Computed values

1. 6.25 cat% La-doped polar orthorhombic ZrO2 (Pca21) with charge-compensating vacancies on 1.56% of the oxygen sites and dopants sequentially filling neighboring cation layers perpendicular to the c axis, zero stress, Zr30La2O63 supercell, single domain, axis 1 ∥ long axis, axis 3 ∥ P (fluorite reference): r²SCAN+rVV10 clamped-ion e33 0.59 C/m², internal-strain contribution to the piezoelectric constant e33 -2.39 C/m², elastic constant C33 without internal-strain relaxation 399 GPa
2. wz-GaN with a cation-site Sc concentration of 16.7%, zero stress, one Ga40Sc8N48 special quasirandom structure (SQS), single-domain: r²SCAN+rVV10 clamped-ion e33 -0.89 C/m², internal-strain contribution to the piezoelectric constant e33 2.10 C/m², elastic constant C33 without internal-strain relaxation 408 GPa
3. cation-codoped polar orthorhombic ZrO2 containing La (3.12% of cation sites) and Nb (3.12% of cation sites), zero stress, single Zr30LaNbO64 SQS, single domain, axis 1 ∥ long axis, axis 3 ∥ P (fluorite reference): r²SCAN+rVV10 clamped-ion e33 0.66 C/m², internal-strain contribution to the piezoelectric constant e33 -2.49 C/m², elastic constant C33 without internal-strain relaxation 418 GPa
4. Ce-substituted Pca2₁ Hf0.5Zr0.5O2, 6.25% of cation sites, single-domain (001) epitaxial film at +1% in-plane biaxial strain, single Hf15Zr15Ce2O64 SQS, 1 ∥ long axis, 3 ∥ polarization defined relative to the fluorite phase: r²SCAN+rVV10 clamped-ion e33 0.62 C/m², internal-strain contribution to the piezoelectric constant e33 -2.53 C/m², elastic constant C33 without internal-strain relaxation 421 GPa
5. polar orthorhombic Hf0.5Zr0.5O2 (space group 29) with cation-site Ca at 6.25% and compensating O vacancies on 3.12% of the O sublattice, single-domain (111) epitaxial film at -2% in-plane biaxial strain, single Hf15Zr15Ca2O62 SQS, 1 ∥ long axis, 3 ∥ polarization defined relative to the fluorite phase: r²SCAN+rVV10 clamped-ion e33 0.56 C/m², internal-strain contribution to the piezoelectric constant e33 -2.37 C/m², elastic constant C33 without internal-strain relaxation 443 GPa
6. wurtzite-structure AlN containing 16.7 at.% boron and 16.7 at.% yttrium relative to total cations, zero stress, one Al32B8Y8N48 special quasirandom structure (SQS), single-domain: r²SCAN+rVV10 clamped-ion e33 -0.45 C/m², internal-strain contribution to the piezoelectric constant e33 2.27 C/m², elastic constant C33 without internal-strain relaxation 442 GPa
7. wurtzite-structure GaN containing 8.33 at.% strontium and 8.33 at.% silicon relative to total cations, zero stress, one Ga40Sr4Si4N48 special quasirandom structure (SQS), single-domain: r²SCAN+rVV10 clamped-ion e33 -0.82 C/m², internal-strain contribution to the piezoelectric constant e33 1.82 C/m², elastic constant C33 without internal-strain relaxation 425 GPa
8. wz-AlN with a cation-site Sc concentration of 33.3%, (0001) thin film under +3% biaxial strain, one quasirandom Al32Sc16N48 supercell, monodomain state: r²SCAN+rVV10 (remark: functionals disagree widely) clamped-ion e33 -0.25 C/m², internal-strain contribution to the piezoelectric constant e33 3.98 C/m²